Simulation summary

rSCAN predicts that W3Ti2SiC6 [P-62m] (remark: doubtful: it includes the strain energy of another functional's geometry) has an energy of mixing from WSiC2 and WTiC2 in the P3m1 structure of 50.98 meV/atom.